{"formula": "polar o-phase of ZrO2 (Pca2₁)", "case": "in-plane lattice fixed to the polar phase's (001) plane at +2% biaxial strain, most stable orientation of this phase", "xc": "HSE06 on r2SCAN+rVV10 geometries", "remark": "not checked against measurements", "HOMO energy relative to the polar Pca2_1 film, anion-aligned [eV]": -0.02, "ΔEC relative to the polar Pca21 film (aligned at the anions) [eV]": -0.13}
{"formula": "fluorinated m-HfO2(-111) slab with 18.3 F atoms per nm² of surface", "case": "surface Hf atom (bonded to 4 F and 4 O; 2.3 Å below the adsorbate-free surface's top heavy atom) beside intact adsorbed MoO2Cl2, coverage = 0.76/nm2", "xc": "HSE06 ΔSCF on r2SCAN+rVV10 geometries", "remark": "its lab check passed, but had no case like this; the surface is metastable, as it has a lower form; its calibration, in a metal, may not carry over; a bond of the surface opens; less sure for a transition metal in a compound", "Hf 4f7/2 XPS peak position on a binding-energy scale zeroed at the adsorbate-free surface's vacuum level and calibrated with one measured line [eV]": 25.03}
{"formula": "Cu (111), bare", "case": "reaction Hf(OtBu)4 → Hf(OtBu)3* + OtBu* (Hf(OtBu)4 = tetrakis(tert-butoxo)hafnium) at a full inhibitor layer of butylphosphonic acid (bound by BuPO3H2 → PC4H10O3* + ½ H2; 5.4 per nm²), 1.48 nm² supercell", "xc": "optB88-vdW//r2SCAN+rVV10", "remark": "not checked against measurements; a structure isn't fully relaxed; a surface atom is drawn up, over an unknown barrier; from a constrained structure, not a true saddle; its electronic state is in doubt", "ΔE‡ relative to the separated reactants [eV]": 3.15, "reaction barrier from the adsorbed state [eV]": 4.07, "transition-state energy difference between the inhibited and uninhibited surfaces (inhibited − uninhibited, each at its best site) [eV]": 3.91}
{"formula": "dissociation of SeHF into SeH and F in the gas phase", "xc": "B2GP-PLYP-D3(BJ)//ωB97X-D3(BJ)", "remark": "not checked against measurements", "bond cleavage energy at 0 K [eV]": 3.20}
{"formula": "amorphous InGaO_x (In/Ga = 1/1)", "case": "O atom (bonded to 3 In and 1 Ga at 1.91 to 2.34 Å), defect-free quenched configuration #3", "xc": "r2SCAN with semicore states", "remark": "such values missed their lab check; a learned potential made the glass", "¹⁷O NMR quadrupolar coupling parameter C_Q [MHz]": -2.00}
{"formula": "InGaZnO4", "sg": "P2/m", "case": "F on O's site next to N on O's site, Ga and Zn ordered in rows, charge 0, on the O site with 2 Ga at 1.88 to 2.15 Å and 2 Zn at 1.97 Å and the O site with 2 Ga at 1.89 to 1.90 Å and 2 Zn at 1.99 to 2.34 Å, atom: Ga with 1 N at 1.90 Å and 4 O at 1.90 to 2.32 Å, 1.9 Å from the defect", "xc": "HSE06 ΔSCF on r2SCAN geometries", "remark": "such values missed their lab check, which had only other elements", "Ga 2p core-level shift relative to the perfect crystal [eV]": -0.44}
{"formula": "W (110), bare", "case": "reaction HfCl4 → HfCl3* + Cl* at a full inhibitor layer of hexanethiol (bound by HexSH → C6H13S* + ½ H2; 6.1 per nm²), 1.48 nm² surface unit cell, gas-phase pressure of 10 Pa", "xc": "transition-state theory on rev-vdW-DF2//r2SCAN+rVV10", "remark": "not checked against measurements; a higher saddle may lie on the way; from a constrained structure, not a true saddle; the inhibitors move aside, over an unknown barrier; the product can fall back, so it assumes a further step that takes 1 s; the top may be a constrained point on the way into the layer; with estimated vibrations", "log10 of the net rate per site in s⁻¹ at 150 °C, ignoring competing reactions": -31.9, "log10 of the net rate per site in s⁻¹ at 250 °C, ignoring competing reactions": -28.4, "log10 of the net rate per site in s⁻¹ at 350 °C, ignoring competing reactions": -26.1}
{"formula": "gaseous GaF3(NCMe)", "case": "name: (acetonitrile)trifluorogallium", "xc": "ωB97X-D3(BJ)", "distance from the gallium centre to a ligand fluorine atom [Å]": 1.756, "Ga–N distance [Å]": 2.057, "angle between two Ga–F bonds [°]": 117, "smallest fluorine–gallium–nitrogen angle [°]": 100, "widest F–Ga–N angle [°]": 101}
{"formula": "clean (100) facet of TiN", "case": "ordered monolayer of the amine C12H27N (R-NH2 → RNH2*, R = dodecyl), coverage 3.2 molecules nm⁻², 2 per surface cell", "xc": "optB88-vdW on rev-vdW-DF2 geometries", "remark": "this kind of calculation missed its lab check; such changes were mostly too negative; noisy by about 0.05 eV", "work-function modification Δϕ due to the coating [eV]": -1.59}
{"formula": "bare Mo(110)", "case": "reaction [C6H5N]H* + MoO2Cl2 → [C6H5N]MoO2Cl* + HCl at a full inhibitor layer of aniline (bound by aniline → C6H6N* + ½ H2; 2.6 per nm²), 1.54 nm² cell, gas at 10 Pa", "xc": "transition-state theory on optB88-vdW//r2SCAN+rVV10", "remark": "not checked against measurements; the adsorbed precursor is ionized, so this holds only at about one per cell; with estimated vibrations", "log10 of the net rate per site in s⁻¹ at 250 °C, ignoring competing reactions": -6.5, "log10 of the net rate per site in s⁻¹ at 400 °C, ignoring competing reactions": -5.3, "log10 of the net rate per site in s⁻¹ at 550 °C, ignoring competing reactions": -4.5}
{"formula": "gas-phase dissociation BMe2(AsH3) → BMe(AsH3) + CH3", "xc": "PBE0-D3(BJ)//ωB97X-D3(BJ)", "remark": "not checked against measurements; a ground state's spin is unsure; the neutral has a lower form", "bond cleavage energy at 0 K [eV]": 3.90}
{"formula": "the gas-phase dissociative ionization e⁻ + SiCl2(OH2) → SiCl(OH2) + Cl⁺ + 2 e⁻", "xc": "CCSD(T)//ωB97X-D3(BJ)", "remark": "not checked against measurements", "0 K thermochemical threshold energy [eV]": 17.34}